Simulation summary

GLLB-SC predicts that half-Heusler HfPdSn (F-43m) (at 1 GPa) has a calculated band gap of 0.38 eV.

HSE06 predicts that LiAgTa<sub>2</sub>O<sub>6</sub> (R3) has a calculated band gap of 3.99 eV.

HISS+SOC gives Al<sub>2</sub>AsSb (Pmn2<sub>1</sub>) a calculated band gap of 1.63 eV.

LDA predicts that HfGeN<sub>2</sub>O (I4mm) (same cell size and shape as HfZrN<sub>2</sub>O) has a calculated band gap of 0.00 eV.

HSE06 gives YTiPtPd (F-43m) a calculated band gap of 0.00 eV.

r2SCAN+SOC gives Ge<sub>3</sub>As<sub>4</sub> (I-43d) (same cell size and shape as Zr<sub>3</sub>As<sub>4</sub>) a calculated band gap of 0.00 eV.

PBE0+SOC predicts that Ba<sub>2</sub>SiO<sub>4</sub> (Fddd) has a calculated band gap of 6.34 eV.

SOGGA11-X gives AgIn2AsS2 (I-4m2) a calculated band gap of 2.45 eV.

r2SCAN+SOC gives MnCu (P4/mmm) a calculated band gap of 0.00 eV.

LDA predicts that Na<sub>2</sub>ZnO<sub>2</sub> (I4/mmm) has a calculated band gap of 1.89 eV.

HSE06 predicts that Sc<sub>2</sub>AgAl (Cmcm) (same cell size and shape as Sc<sub>2</sub>AgZn) has a calculated band gap of 0.00 eV.

r2SCAN+D3(BJ) predicts that gray Se (2 GPa) (remark: doubtful: two programs disagree under rev-vdW-DF2) has a calculated band gap of 0.77 eV. Experimentally, Se (grey (trigonal), P3121) at ambient pressure has a band gap of 1.8 eV.

HSE06 gives BaPbTe<sub>2</sub> (R-3m) (same cell size and shape as BaCaTe<sub>2</sub>) a calculated band gap of 2.24 eV.

HSE06 gives Sr<sub>2</sub>AuP (R3m) a calculated band gap of 0.86 eV.

DD-RSH-CAM predicts that ZnO (P3m1) (+1.2% biaxial strain in the (0001) plane) has a calculated band gap of 3.75 eV. Experiment gives unstrained ZnO (phase not stated) a band gap of 3.37 eV (bulk literature value).

rev-vdW-DF2 predicts that GeS (P3m1) has a calculated band gap of 0.22 eV. In experiments on GeS (orthorhombic), the band gap is 1.6 eV (indirect).

HISS gives In<sub>8</sub>P<sub>7</sub>As (F-43m) a calculated band gap of 1.58 eV.

r²SCAN predicts that Mg<sub>3</sub>Y<sub>6</sub>Al<sub>2</sub>In (Immm) (sheared by +4.5% between the [010] and [001] axes) has a calculated band gap of 0.00 eV.

HSE06 gives K<sub>2</sub>SrIn (P4/mmm) a calculated band gap of 0.00 eV.

evGW@r2SCAN gives In<sub>4</sub>AlPAs<sub>4</sub> (Imm2) (4.5 GPa) a calculated band gap of 1.41 eV.

mBEEF predicts that Ge<sub>2</sub>C<sub>3</sub> (C2/m) (same cell size and shape as Si<sub>2</sub>C<sub>3</sub>) has a calculated band gap of 0.73 eV.

HISS+SOC gives Ge<sub>4</sub>SnC<sub>3</sub> (P3m1) a calculated band gap of 0.00 eV.

HSE06 predicts that Mg<sub>4</sub>SSe<sub>2</sub>Te (Pmm2) has a calculated band gap of 2.66 eV.

PBEsol predicts that GePb<sub>2</sub>Te<sub>3</sub> (P-3m1) (6 GPa) has a calculated band gap of 0.21 eV.